RuCuAl4 (R-3m), Si atom occupying an Al lattice site (10-fold site), 1 out of 16; DFT-PBE; density of states within about 0.4 eV of the Fermi level: 0.382 states/eV per atom
SnGe3 (R3m), In atom occupying a Sn lattice site, 25% In doping; DFT-PBEsol; density of states within about 0.4 eV of the Fermi level: 0.174 states/eV per atom
fcc Ti; DFT-PBE; density of states within about 0.4 eV of the Fermi level: 1.701 states/eV per atom
TaNbAl6 (C2/m), Sn substituting for Al (site 3 of 7), 8.33% Sn; LDA (VWN); density of states within about 0.4 eV of the Fermi level: 0.251 states/eV per atom
Ti4NbReIr2 (R-3m), neutral Re-site vacancy, cell size N_atoms = 32; DFT (LDA); density of states within about 0.4 eV of the Fermi level: 0.743 states/eV per atom
CaTi2S4 (P2/m), Pb substituting for Ti (site 2 of 2), 12.5% Pb; DFT-PBEsol; density of states within about 0.4 eV of the Fermi level: 0.503 states/eV per atom
WC-type TaN, neutral native N interstitial, cell size N_atoms = 36; DFT-PBEsol; density of states within about 0.4 eV of the Fermi level: 0.108 states/eV per atom
MoCrC2 (P6_3/mmc), neutral C-site vacancy, cell size N_atoms = 32; DFT-PBEsol; density of states within about 0.4 eV of the Fermi level: 0.423 states/eV per atom